compound, symmetry, experiment, theory, remark, result
Cu2GaAlSe3S, P1, -, PET-OMat-S (machine-learned potential), -, polycrystalline shear modulus in the Voigt-Reuss-Hill approximation 29.46 GPa; polycrystalline Young's modulus (Hill) 76.90 GPa; largest normal-mode wavenumber at the simulation cell's Brillouin-zone center 391.4 cm-1; ΔH_mix relative to Cu2GaAlSe4 (I-4) and Cu2GaAlS4 (I-4) 3.628 meV per atom; Hill-averaged Poisson ratio 0.305; aggregate compressional wave velocity VP 4.694 km/s
Rb2AuI, Fm-3m, -, PBEsol, -, static k value 8.4
In4GaAs4Sb, I-4m2, -, r2SCAN, without LO-TO splitting, highest phonon wavenumber at q = 0 (without LO–TO splitting) 239 cm-1
Ni2InSb, P-6m2, -, PBEsol, -, compression modulus 125 GPa
CoNi2Al, R-3m, -, HSE06, -, density of states within about 0.2 eV of the Fermi energy 0.458 states/eV per atom; electron spin polarization in an energy window around EF -51.34 %; maximum local spin moment 2.070 μ_B
AgInC4N4, P-43m, -, r2SCAN, -, "lowest optical-branch frequency at the BZ center (negative for an imaginary mode) 24.05 cm-1; relative permittivity εr (electronic contribution, averaged over directions) 2.176; static refractive index n(0) averaged over directions 1.475; signed birefringence (nε − nω) 0.000"
SrAuZn2Ga, I4mm, -, r2SCAN+rVV10+SOC, -, average volume per atom 20.3 Å^3/atom
In2S3, Imm2, "In2S3 (β, I41/amd): band gap 2.1 eV (indirect)", HSE12, -, theoretical VBM–CBM gap 2.22 eV